Simulation summary

Q: What does PBEsol give for w-GaN:La with La at 8.33% of cation sites ((0001) film, equibiaxial strain -2%, one SQS realization (Ga44La4N48), single polarization domain) (remark: the same calculation in r2SCAN+rVV10 missed its lab check)?
A: The effective thin-film piezoelectric coefficient d33,f (substrate-clamped, along the surface normal) is 1.92 pm/V.

Q: What does LDA give for polar orthorhombic ZrO2 (space group 29) with cation-site Sb at 18.8% and compensating O vacancies on 4.69% of the O sublattice (fully relaxed, one Zr26Sb6O61 special quasirandom structure (SQS), single-domain, x_1 along the long axis and x_3 along P, with P referenced to fluorite) (remark: not checked against measurements)?
A: The film piezoelectric modulus d33,f under substrate clamping, along c is -3.51 pm/V.

Q: What does PBEsol give for w-GaN:Lu with Lu at 33.3% of cation sites ((0001) film, equibiaxial strain -3%, one SQS realization (Ga32Lu16N48), single polarization domain) (remark: the same calculation in r2SCAN+rVV10 missed its lab check)?
A: The effective thin-film piezoelectric coefficient d33,f (substrate-clamped, along the surface normal) is 3.06 pm/V.

Q: What does PBEsol give for polar orthorhombic ZrO2 (space group 29) with cation-site Yb at 12.5% and compensating O vacancies on 3.12% of the O sublattice (fully relaxed, one Zr28Yb4O62 special quasirandom structure (SQS), single-domain, x_1 along the long axis and x_3 along P, with P referenced to fluorite) (remark: not checked against measurements; functionals disagree widely)?
A: The film piezoelectric modulus d33,f under substrate clamping, along c is -1.17 pm/V.

Task: estimate the r2SCAN+rVV10 result for w-Al0.67Sc0.33N:Ga with Ga at 16.7% of cation sites ((0001) film, equibiaxial strain 0%, one SQS realization (Al24Sc16Ga8N48), single polarization domain) (remark: this method missed its lab check).
Answer: effective thin-film piezoelectric coefficient d33,f (substrate-clamped, along the surface normal) 10.79 pm/V

Q: What does r²SCAN give for w-Al0.67Sc0.33N:Y with Y at 8.33% of cation sites ((0001) film, equibiaxial strain +1%, one SQS realization (Al28Sc16Y4N48), single polarization domain) (remark: the same calculation in r2SCAN+rVV10 missed its lab check)?
A: The effective thin-film piezoelectric coefficient d33,f (substrate-clamped, along the surface normal) is 16.05 pm/V.

Q: What does LDA give for ferroelectric Pca21-phase ZrO2 with uncompensated V_O (1.56% of O sites) (single-domain (111)-oriented film, +2% biaxial strain, Zr32O63 supercell, axis 1 along the long axis, axis 3 along the polarization referenced to fluorite) (remark: not checked against measurements)?
A: The effective thin-film piezoelectric coefficient d33,f (substrate-clamped, along the surface normal) is -0.49 pm/V.

Task: estimate the LDA result for polar orthorhombic ZrO2 (space group 29) with cation-site Ca at 3.12% and compensating O vacancies on 1.56% of the O sublattice (ε_biax = +3%, (001) film, one Zr31CaO63 SQS, monodomain, axes: 1 long, 3 along P (P = 0 in fluorite)) (remark: not checked against measurements).
Answer: effective thin-film piezoelectric coefficient d33,f (substrate-clamped, along the surface normal) -7.76 pm/V

Task: estimate the PBEsol result for w-Al0.75Sc0.25N:La with La at 16.7% of cation sites ((0001) film, equibiaxial strain +1%, one SQS realization (Al28Sc12La8N48), single polarization domain) (remark: the same calculation in r2SCAN+rVV10 missed its lab check).
Answer: effective thin-film piezoelectric coefficient d33,f (substrate-clamped, along the surface normal) 13.69 pm/V

Q: What does r²SCAN give for wurtzite AlN with Sc on 41.7% of the cation sites ((0001) film at +3% biaxial strain, one quasi-random Al28Sc20N48 cell, single domain) (remark: not checked against measurements; functionals disagree widely)?
A: The effective thin-film piezoelectric coefficient d33,f (substrate-clamped, along the surface normal) is 37.50 pm/V.

Task: estimate the r2SCAN+rVV10 result for w-GaN:Sc with Sc at 8.33% of cation sites ((0001) film, equibiaxial strain -2%, one SQS realization (Ga44Sc4N48), single polarization domain) (remark: this method missed its lab check).
Answer: effective thin-film piezoelectric coefficient d33,f (substrate-clamped, along the surface normal) 1.66 pm/V

Task: estimate the LDA result for polar orthorhombic (Pca21) HfO2 with Gd on 6.25% of the cation sites and compensating vacancies on 1.56% of the O sites ((111) film at 0% biaxial strain, one quasi-random Hf30Gd2O63 cell, single domain, axis 1 the long one and 3 along the polarization as counted from fluorite) (remark: not checked against measurements).
Answer: effective thin-film piezoelectric coefficient d33,f (substrate-clamped, along the surface normal) -1.60 pm/V

Task: estimate the LDA result for orthorhombic Pca2₁ ZrO2 (ε_biax = +2%, (101) film, monodomain, axes: 1 long, 3 along P (P = 0 in fluorite)) (remark: not checked against measurements).
Answer: effective thin-film piezoelectric coefficient d33,f (substrate-clamped, along the surface normal) -2.16 pm/V

Q: What does PBEsol give for w-ZnO:Mg with Mg at 33.3% of cation sites ((0001) film, equibiaxial strain -2%, one SQS realization (Zn32Mg16O48), single polarization domain) (remark: the same calculation in r2SCAN+rVV10 missed its lab check)?
A: The effective thin-film piezoelectric coefficient d33,f (substrate-clamped, along the surface normal) is 4.71 pm/V.

Q: What does r2SCAN+rVV10 give for polar orthorhombic HfO2 (space group 29) with cation-site Sr at 3.12% and compensating O vacancies on 1.56% of the O sublattice (ε_biax = +1%, (001) film, one Hf31SrO63 SQS, monodomain, axes: 1 long, 3 along P (P = 0 in fluorite)) (remark: not checked against measurements)?
A: The effective thin-film piezoelectric coefficient d33,f (substrate-clamped, along the surface normal) is -4.54 pm/V.

Q: What does LDA give for polar orthorhombic (Pca21) ZrO2 with Ge on 6.25% of the cation sites ((111) film at -1% biaxial strain, one quasi-random Zr30Ge2O64 cell, single domain, axis 1 the long one and 3 along the polarization as counted from fluorite) (remark: not checked against measurements)?
A: The effective thin-film piezoelectric coefficient d33,f (substrate-clamped, along the surface normal) is -4.03 pm/V.